Relaxed structures from a DFT study of the reaction Si2H6(g) → SiH3* + SiH3* (dissociative adsorption; SiH3 goes to the In atom and SiH3 to the As atom) at two bonded surface atoms (bare In and bare As) on clean InAs(110)

They can include metastable forms and reference structures, such as a clean host or a free molecule. Learned potentials proposed many of the starting structures, and made any amorphous part.

A slab (As30H18In30Si2), relaxed in r2SCAN+rVV10 with the first 24 atoms held:
80
Lattice="12.9031 0 0 0 12.1652 0 0 0 27.5" pbc="T T F"
H 0 1.01 6
H 4.301 1.01 6
H 8.602 1.01 6
H 0 7.093 6
H 4.301 7.093 6
H 8.602 7.093 6
H 2.151 3.679 6.18
H 6.452 3.679 6.18
H 10.753 3.679 6.18
H 2.151 9.761 6.18
H 6.452 9.761 6.18
H 10.753 9.761 6.18
In 0 0 7.429
In 4.301 0 7.429
In 8.602 0 7.429
As 2.151 4.562 7.429
As 6.452 4.562 7.429
As 10.753 4.562 7.429
In 0 6.083 7.429
In 4.301 6.083 7.429
In 8.602 6.083 7.429
As 2.151 10.645 7.429
As 6.452 10.645 7.429
As 10.753 10.645 7.429
In 2.151 2.949 9.537
In 6.453 2.952 9.54
In 10.751 2.952 9.539
In 2.151 9.035 9.539
In 6.452 9.035 9.539
In 10.751 9.035 9.539
As -0.001 1.428 9.605
As 4.303 1.428 9.605
As 8.602 1.428 9.605
As 0 7.512 9.6
As 4.301 7.511 9.601
As 8.602 7.509 9.607
As 2.151 4.424 11.731
As 6.454 4.427 11.736
As 10.752 4.426 11.736
In 0.001 5.957 11.698
In 4.301 5.957 11.7
In 8.604 5.963 11.717
As 2.151 10.524 11.728
As 6.455 10.521 11.729
As 10.75 10.521 11.73
In 4.304 12.055 11.719
In 8.603 12.061 11.723
In 12.901 12.054 11.718
As 0.001 7.511 13.824
As 4.3 7.512 13.825
As 0 1.434 13.867
As 4.302 1.435 13.867
As 8.602 1.438 13.876
As 8.602 7.514 13.86
In 2.151 9.036 13.944
In 6.447 9.039 13.949
In 10.757 9.038 13.95
In 2.15 2.967 13.975
In 6.45 2.973 13.981
In 10.755 2.972 13.982
In 0.007 5.591 15.586
In 4.295 5.591 15.587
In 8.603 5.552 15.572
In 4.316 11.623 15.556
In 8.603 11.613 15.556
In 12.89 11.621 15.557
As 2.15 4.263 16.278
As 6.444 4.278 16.294
As 10.761 4.277 16.293
As 2.152 10.342 16.264
As 6.453 10.318 16.28
As 10.752 10.317 16.281
H 0.423 7.451 17.07
H 3.868 7.455 17.069
Si 0.971 7.536 18.464
Si 3.318 7.505 18.464
H 3.877 8.717 19.109
H 0.443 8.785 19.065
H 3.826 6.296 19.164
H 0.434 6.366 19.205

A slab (As30H18In30Si2), relaxed in r2SCAN+rVV10 with the first 24 atoms held:
80
Lattice="12.9031 0 0 0 12.1652 0 0 0 27.5" pbc="T T F"
H 0 1.01 6
H 4.301 1.01 6
H 8.602 1.01 6
H 0 7.093 6
H 4.301 7.093 6
H 8.602 7.093 6
H 2.151 3.679 6.18
H 6.452 3.679 6.18
H 10.753 3.679 6.18
H 2.151 9.761 6.18
H 6.452 9.761 6.18
H 10.753 9.761 6.18
In 0 0 7.429
In 4.301 0 7.429
In 8.602 0 7.429
As 2.151 4.562 7.429
As 6.452 4.562 7.429
As 10.753 4.562 7.429
In 0 6.083 7.429
In 4.301 6.083 7.429
In 8.602 6.083 7.429
As 2.151 10.645 7.429
As 6.452 10.645 7.429
As 10.753 10.645 7.429
In 2.153 2.949 9.537
In 6.451 2.953 9.539
In 10.751 2.95 9.538
In 2.152 9.035 9.538
In 6.451 9.035 9.539
In 10.751 9.035 9.538
As 0 1.428 9.605
As 4.303 1.427 9.605
As 8.601 1.428 9.604
As 0 7.513 9.597
As 4.301 7.51 9.606
As 8.602 7.509 9.607
As 2.153 4.428 11.729
As 6.452 4.431 11.733
As 10.752 4.426 11.733
In 0 5.956 11.692
In 4.301 5.965 11.717
In 8.604 5.964 11.718
As 2.152 10.519 11.728
As 6.452 10.519 11.73
As 10.752 10.52 11.728
In 0.001 12.053 11.718
In 4.301 12.054 11.72
In 8.602 12.054 11.717
As 0.001 7.514 13.812
As 0.001 1.432 13.869
As 4.295 1.435 13.868
As 8.606 1.433 13.865
As 4.302 7.515 13.86
As 8.604 7.513 13.863
In 2.145 2.973 13.971
In 6.452 2.958 13.964
In 10.756 2.967 13.974
In 2.147 9.04 13.951
In 6.453 9.043 13.954
In 10.758 9.04 13.951
In 4.303 5.546 15.563
In 8.607 5.544 15.566
In 12.9 5.606 15.582
In 0.004 11.618 15.56
In 4.301 11.618 15.555
In 8.6 11.619 15.555
As 2.142 4.275 16.281
As 6.453 4.254 16.282
As 10.763 4.266 16.284
As 2.152 10.322 16.278
As 6.452 10.328 16.278
As 10.754 10.328 16.276
H 12.772 7.394 17.089
Si 12.435 7.478 18.554
H 10.967 7.302 18.666
H 12.832 8.841 18.985
H 0.257 4.474 19.317
H 2.16 5.968 19.475
Si 0.705 5.827 19.726
H 0.447 6.012 21.178
